AlSbO4 [P-421m] / r2SCAN+rVV10 / shear modulus 132 GPa / Young's modulus 332 GPa
ZnBe3Mo4N8 [Pm] / GGA-PBEsol / shear modulus 146 GPa / Young's modulus 373 GPa
Mn₄Ni₃Cu₈Al [P4/mmm] / r2SCAN meta-GGA / shear modulus 63 GPa / Young's modulus 165 GPa
TiTaOs₈ [Pm] / r2SCAN meta-GGA / shear modulus 171 GPa / Young's modulus 441 GPa